amorphous InGaZnO4 generated with a cooling rate of 3 K/ps, O atom (neighbours Zn at 1.97 Å (which has 4 O), Zn at 1.98 Å (4 O), In at 2.22 Å (6 O), In at 2.35 Å (5 O); 2.48 Å from the defect) at an O vacancy holding one H (charge +1; as H on metal; the missing O was bonded to 2 In and 1 Zn; nearest metals Zn at 2.1 Å, In at 2.1 Å, In at 2.1 Å, Ga at 3.0 Å and Zn at 3.5 Å); LAK on r²SCAN geometries (remark: such values missed their lab check; a learned potential made the glass); ¹⁷O quadrupolar coupling constant C_Q: -4.01 MHz; asymmetry parameter of the nuclear quadrupole interaction: 0.63